{"compound": "amorphous In-Ga-Zn oxide (In:Ga:Zn = 4:2:3)", "system": "mean spectrum of 32 random O atoms, defect-free, 1 eV broadening, energy scale calibrated to ZnO's measured peak", "method": "r2SCAN with half a core hole", "remark": "such values missed their lab check; a learned potential made the glass", "O K-edge onset energy (σ = 0.25 Mb) [eV]": 531.64, "O K-edge XAS centroid (528–548 eV) [eV]": 538.77, "position of the only O K-edge absorption peak [eV]": 538.2}